DFT results

Crystal  Space group  System  Method  Remark  E_form [eV]
CrSn4Se8  #166  neutral vacant Sn site (VSn) (site 1 of 2), pure-element reservoirs, 26-atom supercell  PBEsol  -  0.35
Na2LiTlCl6  #146  neutral vacant Na site (VNa) (site 2 of 2), pure-element reservoirs, 40-atom supercell  LDA  doubtful: it includes the strain energy of another functional's geometry  5.18
La5Al2Sn  #140  neutral Al antisite on the Sn site (AlSn), pure-element reservoirs, 32-atom supercell  r2SCAN  -  1.52
HfVO4  #13  neutral interstitial Li (Li(i)), pure-element reservoirs, 24-atom supercell  PBEsol  -  -0.35
Nb6FeRh  Pm-3  neutral Fe-on-Rh antisite, 32-atom cell, from the pure elements  OFR2  doubtful: it includes the strain energy of another functional's geometry  1.21
CaLa2RuO6  #14  neutral Ca antisite on the Ru site (CaRu), pure-element reservoirs, 40-atom supercell  MACE-MPA-0 (machine-learned potential)  -  -3.54
ordered Hf0.5Ti1.5P  #107  neutral vacant Hf site (VHf), pure-element reservoirs, 30-atom supercell  PBEsol  -  3.84
ordered GaP0.625Sb0.375  #146  neutral Sb antisite on the Ga site (SbGa) (next to 4 P), pure-element reservoirs, 32-atom supercell  PBEsol  -  0.74
La2OS2  #72  neutral vacant O site (VO), pure-element reservoirs, 30-atom supercell  HSE06  doubtful: it includes the strain energy of another functional's geometry  5.48
Ga2AlBAs4  #160  neutral vacant Al site (VAl), pure-element reservoirs, 72-atom supercell  HSE06  doubtful: it includes the strain energy of another functional's geometry  3.98
Hf2RuSi2  #127  neutral Ru antisite on the Si site (RuSi), pure-element reservoirs, 30-atom supercell  MACE-MPA-0 (machine-learned potential)  -  1.62
TiNbV4  #216  neutral vanadium antisite on the Ti site, pure-element reservoirs, 24-atom supercell  HSE06  doubtful: it includes the strain energy of another functional's geometry  0.06
lithium monoarsenide  #14  neutral vacant As site (VAs) (site 1 of 2), lithium-rich, 32 atoms/cell  HSE06  doubtful: it includes the strain energy of another functional's geometry  0.21
TiPdIn  #194  neutral In antisite on the Ti site (InTi), pure-element reservoirs, 36-atom supercell  PBEsol  doubtful  0.88
CuI2O6  #11  neutral vacant Cu site (VCu), pure-element reservoirs, 36-atom supercell  rVV10  -  2.92
TiTaNbIr  #216  neutral vacant Ta site (VTa), pure-element reservoirs, 32-atom supercell  r2SCAN-L  doubtful: it includes the strain energy of another functional's geometry  2.79